DFT results

Q: What does DFT-LDA give for MoCu5 [Cmmm]?
A: The density of states within about 0.2 eV of the Fermi level is 0.527 states/eV per atom.

Q: What does WC give for NbTiBa2O6 [P4/mmm] (+3.38% shear deformation between [100] and [001])?
A: The density of states within about 0.2 eV of the Fermi level is 0.208 states/eV per atom.

Q: What does optB88-vdW give for NiAg2Sn4 [C2/m]?
A: The density of states within about 0.2 eV of the Fermi level is 0.390 states/eV per atom.

Task: estimate the DFT (PBEsol) result for Ti3TaC2Si2 [Pmm2] (under an applied pressure of 3 GPa) (remark: doubtful: the average over energy may be far from the value at the Fermi level itself, and can even change the other way).
Answer: density of states within about 0.2 eV of the Fermi level 0.547 states/eV per atom

Q: What does vdW-DF3-opt1 give for WRb2ClI2Br3 [Fmm2] (ε_[100] = -0.5%, uniaxial)?
A: The density of states within about 0.2 eV of the Fermi level is 1.198 states/eV per atom.

Task: estimate the HSE06 hybrid DFT result for Ni2CuAl5 [Imm2].
Answer: density of states within about 0.2 eV of the Fermi level 0.306 states/eV per atom

Q: What does DFT-LDA give for Ni2TiW5 [P-4m2]?
A: The density of states within about 0.2 eV of the Fermi level is 1.191 states/eV per atom.

Q: What does AM05 give for SrCaCu2O4 [I4/mmm]?
A: The density of states within about 0.2 eV of the Fermi level is 0.189 states/eV per atom.

Task: estimate the r2SCAN meta-GGA result for V2Ba2O5 [P4/mmm].
Answer: density of states within about 0.2 eV of the Fermi level 0.441 states/eV per atom

Q: What does r2SCAN meta-GGA give for PbSi8C [R3m] (remark: doubtful)?
A: The density of states within about 0.2 eV of the Fermi level is 0.179 states/eV per atom.

Task: estimate the DFT-LDA result for CuCoRhIr [P3m1].
Answer: density of states within about 0.2 eV of the Fermi level 1.112 states/eV per atom, mean Fermi velocity 3.005 10⁵ m/s, spin polarisation near the Fermi level 15.81 % and largest spin moment on one atom 1.580 μB

Q: What does DFT-LDA give for WCr4C4N [R-3m]?
A: The density of states within about 0.2 eV of the Fermi level is 0.898 states/eV per atom, the spin polarisation near the Fermi level is 36.45 % and the largest spin moment on one atom is 1.780 μB.

Q: What does r2SCAN meta-GGA give for Sn4Ir [Ccce] (ε_[001] = -1%, uniaxial) (remark: doubtful)?
A: The density of states within about 0.2 eV of the Fermi level is 0.352 states/eV per atom and the energy relative to the unstrained cell is 1.006 meV/atom.

Task: estimate the DFT (PBEsol) result for InCuAu2 [Fm-3m].
Answer: density of states within about 0.2 eV of the Fermi level 0.263 states/eV per atom, mean Fermi velocity 13.31 10⁵ m/s and energy relative to the Pmmn structure 25.91 meV/atom

Task: estimate the DFT-LDA result for TcCaF6 [R-3] (-3% biaxial (0001) strain at constant perpendicular cell length) (remark: doubtful: the average over energy may be far from the value at the Fermi level itself, and can even change the other way).
Answer: density of states within about 0.2 eV of the Fermi level 1.933 states/eV per atom

Q: What does DFT-LDA give for AuAlO2 [I-42d]?
A: The density of states within about 0.2 eV of the Fermi level is 0.406 states/eV per atom.